bare Ru(0001) slab, C atom (bonded to H, 2 C and Hf; one of 5 alike) of intact adsorbed HfCp2Cl2, coverage 0.99 per nm² by PBEsol ΔSCF on r2SCAN+rVV10 geometries (remark: not checked against measurements; partly dissociated, with a bond stretched by over 18%) -> core-level C 1s binding-energy shift (relative to C bonded to H, 2 C and Hf in gaseous HfCp2Cl2, after adding the adsorbate-free surface's work function) -0.99 eV
quartz (O2Si) (P3221, no. 154), substitutional Pd on the Si site by DD-RSH-CAM (remark: less sure for a partly filled d or f shell; the host's gap may be too wide) -> (4-/2-) CTL above the VBM 9.74 eV, (4-/2-) CTL below the CBM 1.22 eV
hydroxylated monoclinic HfO2 (-111) with terminal OH, bridging OH and H2O densities of 2.3, 2.3 and 2.3 nm⁻² respectively, reaction O-H* + Sn(NMe2)4 → O-Sn(NMe2)3* + HNMe2 (first ligand exchange), 1.31 nm² cell by RPBE//r2SCAN+rVV10 (remark: r2SCAN+rVV10 missed its lab check on barriers; a barrierless path may exist; the path ends above the lowest product, and the step's own rise may be far lower) -> overall activation energy, largest rise from any state to a later one, with desorption included 1.04 eV
2-atom iron cluster on the (111) surface of silicon, each top Si atom capped by one H, lowest form found, including any reaction with the surface by r2SCAN+rVV10 (remark: an atom lies within the surface; the lowest form lies wholly beneath the top layer; it reacts with the surface, and a lower structure may well be missing) -> minimum intra-cluster Fe-Fe bond length 2.57 Å, nearest-neighbor distance to a surface Si atom 2.33 Å, total Hirshfeld spin moment of the cluster 0.0 Bohr magnetons, adhesion energy relative to the free cluster frozen in its supported geometry (positive = bound) 4.97 eV
the transition state of the gas-phase oxidative addition Rh(EtCp) + CH3CH2I → Rh(C2H5)(EtCp)I, triplet path by ωB97X-D3(BJ) -> breaking C–I bond length 2.27 Å, Mayer bond order (MBO) of the C–I bond being broken 0.82, length of the forming Rh–C bond 2.41 Å, Mayer bond order (MBO) of the Rh–C bond being formed 0.26, length of the forming Rh–I bond 2.62 Å, Mayer bond order (MBO) of the Rh–I bond being formed 0.53
elementary step SiF2CH3* + * → SiFCH3* + F* on tetragonal WSi2(112) with Si termination by harmonic transition-state theory on rev-vdW-DF2 (remark: this method missed its lab check on barriers; the surface itself rearranges; the barrier may be far too high, as the top wasn't joined to the reactant; no saddle, as the path falls straight to the products) -> log10 k_fwd (s⁻¹) at 200 °C 8.1, log10 k_fwd (s⁻¹) at 300 °C 8.8, log10 k_fwd (s⁻¹) at 400 °C 9.3, log10(k_rev/s⁻¹) at 300 °C, per site at unit coverages 7.5
a Si vacancy near the interface of SiO2 on Si(001) (model 3), 4.9 Å into the Si from interface 1, at a site bonded to 4 Si by TASK (remark: one site in one model; a nearby site is lower; a lower state of another sort isn't counted; a broken-symmetry spin state; the same calculation in HSE06 missed its lab check) -> defect level (0/-1) above E_V of silicon 0.50 eV
splitting of surface-bound SiH3N(CH3)2 into surface-bound SiH2N(CH3)2 and H on the Co/Si-terminated (100) face of CoSi already carrying 13.7 adsorbed silicon atoms per square nanometer, 1.17 nm² cell by RPBE//rev-vdW-DF2 -> E_TS − E_IS, with the adsorbed reactant as initial state 0.83 eV, transition-state energy relative to the gas-phase reactant 0.79 eV
vertical stack of monolayer PtS2 (top) and polar monolayer CuBiP2S6 (bottom), √3×√3 on 1×1 cells, rotated by 30°, the polar layer strained to fit, the polar layer's dipole away from PtS2, which lies on its side without the Cu by rev-vdW-DF2 (remark: not checked against measurements) -> valence band edge referenced to the upper vacuum level -6.353 eV, conduction band minimum relative to the top vacuum level -4.813 eV
a Ga vacancy near the interface of pseudomorphic Al0.25Ga0.75N on GaN(0001), 4.2 Å into the Al0.25Ga0.75N from interface 1, the Ga face, (0001), of GaN against Al0.25Ga0.75N, at a site bonded to 4 N by HISS (remark: one site in one model; the same calculation in HSE06 missed its lab check) -> trap energy E_T − E_V for the 0/-1 transition, with respect to the GaN valence band 1.69 eV, trap energy E_T − E_V for the -1/-2 transition, with respect to the GaN valence band 2.20 eV, trap energy E_T − E_V for the -2/-3 transition, with respect to the GaN valence band 2.67 eV
2H-AlN, C–Ge defect pair (C_N–Ge_Al), charge +1, spin 1/2, about Cs symmetry, nucleus: N with 4 Al at 1.86 to 1.91 Å, 3.15 Å from the atom with the most spin, mean of 2 alike by HSE06 -> ¹⁴N principal hyperfine coupling constant (smallest in magnitude) 0.48 MHz, nitrogen-14 hyperfine interaction tensor eigenvalue with the middle absolute value 0.52 MHz, largest-magnitude principal value of the ¹⁴N hyperfine tensor 5.21 MHz, core spin-polarisation contribution to the ¹⁴N Fermi contact term -1.43 MHz
short-circuited capacitor of tetragonal P42/nmc ZrO2(100) with N-terminated TiN(111) electrodes, 8 cation planes thick, clamped to the polar phase's lattice, pseudocubic indices, fourfold axis in the plane along the polar phase's long axis, rock-salt TiN strained to fit the film, abrupt single-domain model by PBEsol with a finer k-mesh on r2SCAN+rVV10 geometries (remark: not checked against measurements; an electrode reconstructed; an electrode reconstructed in the reference capacitor) -> E(capacitor) − E(same capacitor, polar film) 86 meV per formula unit
o-Hf0.5Zr0.5O2 (Pca2₁, polar) with 1.56% of O sites vacant and uncompensated, clamped to the polar phase's (111) plane at -2% biaxial strain, in its own lowest orientation, one quasi-random Hf16Zr16O63 cell by r2SCAN+rVV10 -> cell volume normalized per cation site 32.68 Å^3, half the trace of the in-plane stress tensor (tensile positive) -8.4 GPa
amorphous In-Ga mixed oxide with a molar In-to-Ga ratio of 1:5, Ga atom (bonded to 4 O; 3.74 Å from the defect) at an O vacancy (charge 0; the missing O was bonded to 3 Ga; nearest metals Ga at 1.4 Å, Ga at 1.7 Å, Ga at 2.1 Å, Ga at 3.1 Å and Ga at 3.6 Å) by HSE06 on r2SCAN geometries (remark: such values missed their lab check; a learned potential made the glass) -> ⁷¹Ga C_Q 29.8 MHz
the reaction HfNF* → HfN* + F* on Hf/N-terminated HfN(100) by RPBE//rev-vdW-DF2 -> E_TS − E_IS, with the adsorbed reactant as initial state 1.11 eV
the gas-phase protolysis Ga(C2H5)2I + HI → Ga(C2H5)I2 + C2H6 by ωB97M-V//ωB97X-D3(BJ) -> enthalpy change from reactants to products at 298 K -138.1 kJ/mol, reaction Gibbs energy Δ_rG at 100 °C and 1 bar -142.0 kJ/mol, reaction Gibbs energy Δ_rG at 200 °C and 1 bar -142.9 kJ/mol, reaction Gibbs energy Δ_rG at 300 °C and 1 bar -143.6 kJ/mol, reaction Gibbs energy Δ_rG at 400 °C and 1 bar -144.1 kJ/mol
(001)-oriented polar orthorhombic HfO2 (space group Pca2_1) between short-circuited (110)-oriented tungsten electrodes, 8 cation planes thick, bcc W strained to fit the film, abrupt single-domain model, polarization counted from cubic fluorite, with 1 O added for each outermost cation at its top interface, polarized away from the top interface by r2SCAN+rVV10 (remark: not checked against measurements) -> out-of-plane polarization at the film center normalized to the bulk value 103 %
a shorted capacitor of polar (Pca21) ZrO2 (001) between Mo(110) electrodes, 8 cation planes thick, bcc Mo strained to fit the film, abrupt single-domain model, polarization counted from cubic fluorite, with 1/2 O added for each outermost cation at its top interface, polarized away from the top interface by TASK on r2SCAN+rVV10 geometries (remark: not checked against measurements) -> normal component of the electric field within the film (negative if directed against the polarisation) 1.1 MV/cm
α-Al2O3 (R-3c), Si on Al's site next to Zn on Al's site, charge -1, spin 1/2, about C1 symmetry, nucleus: O with 3 Al at 1.79 to 1.91 Å, 2.36 Å from the atom with the most spin by DD-PBE0 on HSE06 geometries (remark: this charge is never the stable one) -> ¹⁷O hyperfine coupling (A_xx + A_yy + A_zz)/3 -113 MHz, A_dip(¹⁷O) (A∥ = A_iso + 2A_dip) -13.8 MHz, quadrupolar coupling constant χ of oxygen-17 2.65 MHz, Voronoi atomic spin population ρ 0.100 electrons
luzonite AlAs4Ga3 (P-43m, no. 215), Mg interstitial defect, an ordered alloy, with the pure elements as reservoirs by HSE06 (remark: a lower state may be missing; the guest may have taken a host atom's site; not checked against measurements) -> E_f(q = 0, E_F = E_VBM) 1.97 eV
reaction AlF* + H* → Al* + HF* on Al-terminated D023-ZrAl3(110) by harmonic transition-state theory on optB88-vdW//rev-vdW-DF2 (remark: the same calculation in rev-vdW-DF2 missed its lab check on barriers; a lower path, on which other bonds change too, may exist) -> log₁₀(k_1/s⁻¹), forward step, per site with θ = 1 for each adsorbed reactant, T = 200 °C -9.3, log₁₀(k_1/s⁻¹), forward step, per site with θ = 1 for each adsorbed reactant, T = 300 °C -5.4, log₁₀(k_1/s⁻¹), forward step, per site with θ = 1 for each adsorbed reactant, T = 400 °C -2.6, log10(k_rev/s⁻¹) at 300 °C, per site at unit coverages 9.4
cubic Rh (Fm-3m, no. 225), Cd diffusing by the vacancy mechanism, on Rh's site, paired with a vacancy of Rh by optB86b-vdW on r2SCAN geometries (remark: not checked against measurements) -> 3D migration barrier 1.88 eV, E_saddle,max (solute hops) − E_min (solute–vacancy pair) 0.87 eV, binding energy of the solute–vacancy pair (positive values mean binding) 0.28 eV
amorphous In-Ga mixed oxide with a molar In-to-Ga ratio of 1:2, Ga atom (bonded to 4 O; 3.35 Å from the defect) at interstitial H (charge +1; as a hydroxyl; nearest metals Ga at 2.3 Å, Ga at 2.7 Å, In at 2.7 Å, Ga at 2.8 Å and Ga at 2.9 Å) by r2SCAN (remark: such values missed their lab check; a learned potential made the glass; includes a lasting rearrangement of the glass) -> ⁷¹Ga C_Q -8.7 MHz, quadrupole asymmetry parameter η 0.49
Si0.5Ge0.5(100) with Si–OH and Ge–H on every dimer, alternating sides along the dimer row, Si atom (in SiH3; bonded to 3 H, and to Si of the surface) of reacted Si2H6 (split into SiH3 (on Si) and H4OSi (with OH from the slab, with no bond to the surface)), coverage 0.82 per nm² by r2SCAN ΔSCF on r2SCAN+rVV10 geometries (remark: not checked against measurements; one random arrangement of the alloy; other products may be lower) -> Si 2p3/2 binding energy shift relative to Si bonded to 3 H and Si in gas-phase Si2H6 -2.10 eV, Si 2p3/2 BE shift due to initial-state effects (ref. Si bound to 3 H and Si in Si2H6 vapour) -0.10 eV, final-state contribution to the Si 2p3/2 core-level shift relative to Si bonded to 3 H and Si in gas-phase Si2H6 -2.00 eV
amorphous In-Zn mixed oxide with a molar In-to-Zn ratio of 1:3, O atom (bonded to 4 Zn; 3.87 Å from the defect) at interstitial H (charge +1; as a hydroxyl; nearest metals Zn at 2.4 Å, Zn at 2.4 Å, Zn at 2.6 Å, In at 2.6 Å and In at 2.9 Å) by r2SCAN (remark: not checked against measurements; a learned potential made the glass; without the cell's charged background, about 0.2 eV higher per unit of positive charge; with the core hole its sign may differ) -> initial-state contribution to the O 1s binding energy shift from the average over O atoms in the defect-free film 0.13 eV, ΔE_B(O 1s, initial state) with respect to the same site in the defect-free cell 0.00 eV
reaction NiCl2* + Si* → NiCl* + SiCl* on Ni/Si-terminated NiSi(111) precovered with 2.6 Si per nm², 1.16 nm² cell by harmonic transition-state theory on r2SCAN+rVV10//rev-vdW-DF2 (remark: the same calculation in rev-vdW-DF2 missed its lab check on clean surfaces' barriers; it may split as it lands; may be too fast, as any rise to the separated fragments isn't counted) -> log₁₀(k_1/s⁻¹), forward step, per site with θ = 1 for each adsorbed reactant, T = 200 °C 7.8, log₁₀(k_1/s⁻¹), forward step, per site with θ = 1 for each adsorbed reactant, T = 300 °C 8.7, log₁₀(k_1/s⁻¹), forward step, per site with θ = 1 for each adsorbed reactant, T = 400 °C 9.2
OH on clean RuO2(110), coverage 0.85 per nm², intact by vdW-DF2 -> d_min(O_ads-Ru_surf) 1.95 Å
adsorbate-free Au(111) surface, ordered monolayer of the alcohol C8H18O (R-OH → RO* + ½ H2, R = octyl), 4.58 molecules per nm², 1 per cell by rev-vdW-DF2 (remark: this kind of calculation missed its lab check; such tilts were far too large; without the herringbone reconstruction) -> chain tilt with respect to the substrate normal 39 degrees
outward O diffusion at the C49-TiSi2(021) surface with Si termination, axes a < c < b, the most weakly bound atom of an adsorbed layer of 4.9 O atoms/nm² (4 per cell), with the others left on the surface, from its most stable site up to 2.37 Å deep to that on the surface by BEEF-vdW on rescaled rev-vdW-DF2 geometries (remark: not checked against measurements; the real surface would probably be partly covered by its own adatoms) -> energy barrier for the entire pathway, neglecting zero-point vibrational energy 0.21 eV
perovskite-type SrTiO3 in which calcium replaces 1 of the strontium atoms and hafnium replaces 1 of the titanium atoms in 8 formula units, one quasi-random cell, stress-free, space group P1, pseudocubic axes a ≤ b ≤ c by LDA (remark: the same calculation in PBEsol on the r2SCAN+rVV10 structure missed its lab check) -> electronic dielectric constant along a 5.93, ε_∞ (E ∥ b) 5.87, optical dielectric constant along the c axis 6.00
one Sc atom on free-standing monolayer 1T-HfSe2 with one Se vacancy in the upper face, at the transition state for passing through by r2SCAN+rVV10 (remark: the spin state depends on the k-mesh) -> Sc magnetic moment (Hirshfeld) 0.05 Bohr magnetons, total spin magnetic moment 1 Bohr magnetons
sphalerite-type CdTe, In–H defect pair (In_Cd–H_i), charge 0, C3v symmetry, local vibrational mode: the 3rd highest of 3, mostly of atoms other than the defect's H, 2-fold degenerate by PBEsol at r2SCAN's lattice (remark: may lie within the host's longitudinal optical band) -> harmonic vibrational frequency (64-site supercell, single k-point) 161 1/cm